## Hf₂Co₃Si₄ (space group No. 64)
r2SCAN meta-GGA results
density of states at the Fermi energy: 0.45 per eV per atom

## Pd₂SnGe (space group No. 31)
r2SCAN meta-GGA results
density of states at the Fermi energy: 0.25 per eV per atom

## Sc₃Ni₃In (space group No. 63)
r2SCAN meta-GGA results
density of states at the Fermi energy: 0.61 per eV per atom

## La8Sb3PTe4 (space group R-3m)
r2SCAN+rVV10 results
density of states at the Fermi energy: 0.44 per eV per atom

## LaScRh2Ga2 (space group P-3m1)
r2SCAN meta-GGA results
density of states at the Fermi energy: 0.76 per eV per atom

## RhAu2Sn4 (space group C2/m)
r2SCAN meta-GGA results
density of states at the Fermi energy: 0.36 per eV per atom

## Y3Mg3AgZn2 (space group P-62m)
r2SCAN meta-GGA results
density of states at the Fermi energy: 0.78 per eV per atom

## Y₄SiSbTe₂ (space group No. 10)
r2SCAN+rVV10 results
density of states at the Fermi energy: 0.26 per eV per atom

## Ca₂Cu₄Ga₃Sn (space group No. 115)
r2SCAN meta-GGA results
density of states at the Fermi energy: 0.37 per eV per atom

## PdCuAl3 (space group Cmc21)
r2SCAN meta-GGA results
density of states at the Fermi energy: 0.15 per eV per atom

## SrAu₂Al₃ (space group No. 12)
r2SCAN meta-GGA results
density of states at the Fermi energy: 0.37 per eV per atom

## LaBiS (space group No. 139)
r2SCAN+rVV10 results
density of states at the Fermi energy: 0.089 per eV per atom

## YRh₄Ga₆ (space group No. 187)
r2SCAN meta-GGA results
density of states at the Fermi energy: 0.36 per eV per atom

## YMgCo₂Ge₂ (space group No. 164)
r2SCAN meta-GGA results
density of states at the Fermi energy: 0.49 per eV per atom

## BaYZn₂Ge₂ (space group No. 194)
r2SCAN meta-GGA results
density of states at the Fermi energy: 0.37 per eV per atom

## Pd14AgTe (space group Amm2)
r2SCAN meta-GGA results
density of states at the Fermi energy: 1.15 per eV per atom